DFT results

compound & symmetry & system & method & remark & result \\
\hline
TaNbAs$_{2}$ & Imm2 & - & PET-OMat-S (machine-learned potential) & - & formation energy per atom -0.59 eV atom⁻¹ \\
Ga8P5As3 & Pm & - & GLLB-SC & - & harmonic average of the effective mass of holes over crystal directions 0.208 m0 \\
PdPt$_{5}$ & P-6m2 & - & PBE & - & volumetric mass density 19.13 g/cm³; mean nearest-neighbour distance 2.760 Å; cell parameter a 2.760 Å; lattice constant c 14.23 Å; ⟨d⟩ from the Pt site to its 12 NNs 2.811 Å \\
PbGeS$_{2}$ & Pmc2$_{1}$ & - & PBE & doubtful: it includes the strain energy of another functional's geometry & formation energy per atom -0.39 eV atom⁻¹ \\
SnCdSeTe & Pm & cell parameters taken from SnGeSeTe & PBEsol & doubtful & D(E) averaged from about 0.2 eV below to about 0.2 eV above E$_{F}$ 0.222 states/eV per atom; mean Fermi velocity ⟨v$_{F}$⟩ 6.253 10⁵ m/s \\
InScO3 & R32 & - & LDA & doubtful & harmonic average of the effective mass of holes over crystal directions 1.429 m0 \\
Sc$_{2}$InP$_{3}$ & P-6m2 & pressure: 5 GPa & LDA (VWN) & - & D(E) averaged from about 0.2 eV below to about 0.2 eV above E$_{F}$ 0.205 states/eV per atom \\
Ta$_{2}$Nb$_{4}$C$_{3}$ & C2/m & C2/m chemical order, 44% hetero-pairs & PBE & - & D(E) averaged from about 0.2 eV below to about 0.2 eV above E$_{F}$ 0.342 states/eV per atom; E$_{rel}$ (reference: C2/m ordering, 50% unlike pairs) -0.235 meV atom⁻¹ \\
Fe$_{5}$Pt$_{2}$Ni$_{4}$Ag & Pmm2 & - & PBEsol & - & longest center-to-vertex distance in the Ni coordination polyhedron 2.604 Å \\
CsInOS & Pmm2 & - & HSE06@PBE & - & computed minimum vertical band gap 1.423 eV \\
HfNiSi$_{2}$ & Pmn2$_{1}$ & +0.75% isotropic strain within the (001) plane & PBEsol & - & D(E) averaged from about 0.2 eV below to about 0.2 eV above E$_{F}$ 0.294 states/eV per atom; strain energy per atom 1.545 meV atom⁻¹; mean in-plane stress (negative in compression) 2.309 GPa \\
HfTiN$_{2}$ & P-6m2 & - & PET-OMAD-S (machine-learned potential) & - & C$_{44}$ 120.5 GPa; ν$_{VRH}$ 0.245; aggregate compressional wave velocity V$_{P}$ 6.577 km s⁻¹; aggregate shear-wave velocity V$_{S}$ 3.821 km s⁻¹; elastic-constant Debye temperature T$_{D}$ 579.3 K \\